DFT results

[HSE06] (10-10)-oriented rhombohedral Mo3V3Sb2 surface (R32), film thickness 10.1 Å: electronic density of states near the Fermi level (within about 0.2 eV) = 0.524 states/eV per atom
[GAM] Rh3Co4 (R-3m), (11-20) surface, 6.5 Å film: electronic density of states near the Fermi level (within about 0.2 eV) = 1.199 states/eV per atom, maximum spin magnetic moment on a single atom = 2.087 μ_B
[PBEsol] (010)-oriented monoclinic Bi3Ca2 surface (C2/m), film thickness 9.0 Å: electronic density of states near the Fermi level (within about 0.2 eV) = 0.516 states/eV per atom
[vdW-DF3-opt2] (110)-oriented tetragonal Zr4NO surface (I4_1md), film thickness 10.7 Å: electronic density of states near the Fermi level (within about 0.2 eV) = 1.013 states/eV per atom
[PBEsol] (110)-oriented orthorhombic TaZr3Si2 surface (Fmm2), film thickness 11.3 Å: electronic density of states near the Fermi level (within about 0.2 eV) = 0.733 states/eV per atom
[r²SCAN] (11-20)-oriented rhombohedral VZrHf2N4 surface (R3m), film thickness 6.3 Å: electronic density of states near the Fermi level (within about 0.2 eV) = 0.398 states/eV per atom
[r²SCAN] (001)-oriented tetragonal Pd4W surface (I4/m), film thickness 5.7 Å: electronic density of states near the Fermi level (within about 0.2 eV) = 0.867 states/eV per atom
[LDA] (110)-oriented tetragonal Au4RhY5 surface (P4/mmm), film thickness 9.9 Å (remark: doubtful): electronic density of states near the Fermi level (within about 0.2 eV) = 0.754 states/eV per atom
[r²SCAN] (10-10)-oriented hexagonal PdScP surface (P-62m), film thickness 17.0 Å: electronic density of states near the Fermi level (within about 0.2 eV) = 0.426 states/eV per atom
[rMS-RPBEl] (100)-oriented tetragonal SnAlZn2Ba surface (I4mm), film thickness 11.5 Å: electronic density of states near the Fermi level (within about 0.2 eV) = 0.340 states/eV per atom
[r²SCAN+rVV10] Co4Cu (I4/m), (100) surface, 8.2 Å film: electronic density of states near the Fermi level (within about 0.2 eV) = 0.767 states/eV per atom, spin polarisation in the vicinity of the Fermi level = -60.15 %, maximum spin magnetic moment on a single atom = 2.109 μ_B
[HSEsol] (001)-oriented orthorhombic MgCaBa3 surface (Cmcm), film thickness 12.5 Å: electronic density of states near the Fermi level (within about 0.2 eV) = 1.204 states/eV per atom